With an optimally tuned hybrid, we obtain for BeCN2 (space group I-4m2) a computed bandgap energy of 6.3 eV.